Calculated properties

We ran r²SCAN+rVV10 on Sr₅SnTe₆ (C2/m) and found that its electron effective mass is 0.38 m_e.
We ran r2SCAN meta-GGA on Fe₅Co₂₄ (I4̄3m) and found that its nearest neighbours (Co–Co) is 2.22 Å and its nearest neighbours (Fe–Co) is 2.43 Å.
We ran r2SCAN meta-GGA on Ti₃Nb₂Si₄ (P2₁/c) and found that its resistivity times mean free path along worst axis is 52.5 ×10⁻¹⁶ Ω m².
We ran r2SCAN meta-GGA on CrPd5Au6 (Immm) and found that its magnetic moment is 0.00 μB/atom.
When CaLa₃P₄ (Pm3̄m) is calculated with r²SCAN+rVV10, the mean Bader charge (Ca) is 1.45 e, the mean Bader charge (La) is 1.70 e and the mean Bader charge (P) is -1.64 e.
We ran r2SCAN meta-GGA on α-MoSi₂ and found that its states at the Fermi level per eV per atom of its element (Mo 4d) is 0.14 and its states at the Fermi level per eV per atom of its element (Si 3p) is 0.031.
We ran r2SCAN meta-GGA on Cd3TeO6 (P21/c) and found that its mean Bader charge (Cd) is 1.36 e, its mean Bader charge (Te) is 3.40 e and its mean Bader charge (O) is -1.25 e.
When YSbS (P4/nmm) is calculated with r2SCAN meta-GGA, the permittivity at 633 nm (ε1) is 1.3 and the permittivity at 633 nm (ε2) is 6.3.